A neutral N vacancy (next to 4 Mo and 2 Ti) in TiMoN2 (space group Pmm2) (32-atom cell, from the pure elements) was studied in r²SCAN, where its ΔEf equals 4.07 eV. The (10-10) face of cinnabar CdTe (space group P3_121, #152) (film thickness 17.0 Å) was studied in HSE06@PBE, where its IP equals 4.95 eV. Experimentally, CdTe (phase not stated) has an ionisation energy of 5.78 eV (p-type, quoted as hole affinity). The (1 1 0) face of CsCl-type AgSc (film thickness 4.8 Å) was studied in GGA-PBEsol, where its N(E) within ~0.2 eV of EF equals 1.217 states/eV per atom. A neutral Pt vacancy in L11 PtCu (space group R-3m) (32-atom cell) was studied in GGA-PBE, where its N(E) within ~0.4 eV of EF equals 0.561 states/eV per atom. Within GGA-PBE, an isolated sheet of In2SSe is found to have a unit-cell parameter a of 3.989 Å and a separation of the outermost nuclei along the surface normal of 5.273 Å. Within optB86b-vdW, the (1 0 0) face of AlInP2 (space group P-4m2, #115) (film thickness 18.0 Å) is found to have an electron affinity of 4.33 eV. Sn2Re2AsS7 (space group Cm) (far pair) was studied in DFT-LDA (remark: doubtful: it includes the strain energy of another functional's geometry), where its defect–defect interaction energy (negative if attractive) equals 0.208 eV. The (1 1 0) face of L10 FePt (film thickness 5.7 Å) was studied in GGA-PBEsol, where its net spin moment equals 1.72 μB/atom. Within r²SCAN, a sheet of Ge4H is found to have an electron affinity of 4.29 eV. Within GGA-PBEsol, a neutral Ge-on-Sn antisite (site 1 of 2) in Sn3GeO8 (space group P2/m) (24-atom cell) is found to have an average outward breathing displacement of the defect's nearest neighbours of -0.111 Å and a maximum host-atom displacement of 0.128 Å. A sheet of FeCoO4 (space group P2/m) (2 layers) was studied in r²SCAN+rVV10, where its N(E) within ~0.2 eV of EF equals 0.262 states/eV per atom, its spin polarization ratio near the Fermi energy equals -98.23 % and its highest spin magnetic moment among all atomic sites equals 2.220 Bohr magnetons. Within r²SCAN, the (11-20) face of HfSe (space group P-6m2, #187) (film thickness 7.0 Å) is found to have a surface energy γ of 1.54 J/m². Within PET-OMAD-S (machine-learned potential), the (11-20) face of CGa2S (space group R3m, #160) (film thickness 10.5 Å) is found to have a surface energy γ of 1.02 J/m². Within GGA-PBE, the (11-20) face of Ag2BrI (space group R3m, #160) (film thickness 4.5 Å) is found to have an electron affinity of 3.37 eV. The Sn_In defect in chalcopyrite InLiTe2 (space group I-42d, #122) (site fraction 1/8) was studied in r²SCAN (remark: doubtful: the moment doesn't fit the electron count, so bands are partly filled on this k-mesh), where its net magnetic moment of the simulation cell (spin only) equals 0.817 Bohr magnetons and its highest spin magnetic moment among all atomic sites equals 0.111 Bohr magnetons. Within LAK, a (101) film of GeO2 (about 7 Å thick) is found to have an IP of 7.78 eV. Within GGA-PBE, the (11-20) surface of In2BPSb2 (space group P3m1) (4.2 Å film) is found to have an electron affinity of 3.90 eV. Within WC, the Cd_Al defect in Al2Ni (space group P-3m1, #164) (x_Cd = 5.56%) is found to have a N(E) within ~0.4 eV of EF of 0.437 states/eV per atom. The (11-20) face of LaLuO3 (space group P3m1, #156) (film thickness 5.6 Å) was studied in GGA-PBE, where its average nearest-neighbor distance ⟨dNN⟩ equals 2.146 Å, its film thickness measured between the outermost atomic centers equals 4.379 Å and its minimum nearest-neighbour distance equals 1.995 Å. Within rev-vdW-DF2, the Si_B defect (site 1 of 2) in BN (space group P3m1, #156) (+1% biaxial strain in the (0001) plane, 1/18 doping) is found to have a theoretical largest spacing between adjacent energy levels near the Fermi level of 1.800 eV and a theoretical electronic gap between occupied and empty levels of 1.049 eV. Measurements on undoped BN (hexagonal, P63/mmc) find a band gap of 5.96 eV (indirect). Within rev-vdW-DF2, a sheet of CaCl2 (space group R-3m) (2 layers) is found to have an electron affinity of 2.71 eV. The Zn_Ga defect (site 1 of 2) in AlGaInP3 (space group P3m1, #156) (site fraction 1/6) was studied in r²SCAN+rVV10, where its theoretical largest spacing between adjacent energy levels near the Fermi level equals 1.543 eV and its theoretical electronic gap between occupied and empty levels equals 0.000 eV. The (1 1 0) face of AuCuPtRu (space group Pmm2, #25) (film thickness 9.0 Å) was studied in GGA-PBE, where its average nearest-neighbor distance ⟨dNN⟩ equals 2.591 Å, its film thickness measured between the outermost atomic centers equals 7.122 Å and its minimum nearest-neighbour distance equals 2.379 Å. The neutral Va_Ti defect in O2Ti (space group P3_121, #152) (27-atom supercell, O-rich conditions) was studied in GGA-PBEsol (remark: doubtful: it includes the strain energy of another functional's geometry), where its ΔEf equals 5.15 eV.